GaPSe4 (P-42c)
functional: HLE17
hole effective mass (harmonic mean over directions): 1.337 mₑ

trigonal RbInSnBr6 (No. 149)
functional: DFT-PBEsol
remark: doubtful: two programs disagree under PBEsol
hole effective mass (harmonic mean over directions): 5.302 mₑ

tetragonal CsRb3S2 (No. 115)
functional: DFT-PBEsol
hole effective mass (harmonic mean over directions): 2.087 mₑ
G_VRH: 7.25 GPa
modulus of elasticity (Hill average): 19.05 GPa
single-crystal elastic constant C11: 26.48 GPa
single-crystal elastic constant C12: 14.34 GPa

monoclinic Mg2Hg4SeS5 (No. 8)
functional: DFT-r2SCAN
hole effective mass (harmonic mean over directions): 0.280 mₑ
highest phonon frequency at q = 0 for the cell used in the calculation: 342.4 1/cm
mixing enthalpy with respect to Imm2 MgHg2S3 and Imm2 MgHg2Se3: 7.218 meV per atom

trigonal Al4PAsSb2 (No. 156)
functional: DFT-r2SCAN
hole effective mass (harmonic mean over directions): 0.288 mₑ

monoclinic Y2SSe2 (No. 12)
functional: DFT-PBEsol
hole effective mass (harmonic mean over directions): 0.519 mₑ
G_VRH: 30.63 GPa
modulus of elasticity (Hill average): 75.45 GPa
Poisson's ratio ν_H in the Hill approximation: 0.232
polycrystalline longitudinal sound velocity: 4.377 km s⁻¹

monoclinic Hg3TeS2 (No. 5)
functional: TM
hole effective mass (harmonic mean over directions): 1.048 mₑ

rhombohedral Ba3Lu4O9 (No. 155)
functional: vdW-DF-cx
hole effective mass (harmonic mean over directions): 0.959 mₑ

monoclinic NaLaTi2O6 (No. 12)
functional: SCAN
hole effective mass (harmonic mean over directions): 2.366 mₑ

orthorhombic In2SSe2 (No. 44)
functional: PBEsol+D4
remark: doubtful
hole effective mass (harmonic mean over directions): 0.292 mₑ

triclinic In3BiTa4O16 (No. 1)
functional: DFT-r2SCAN
remark: doubtful
hole effective mass (harmonic mean over directions): 3.748 mₑ

orthorhombic K5H4Cl (No. 71)
functional: DFT-HSE06
remark: doubtful
hole effective mass (harmonic mean over directions): 2.424 mₑ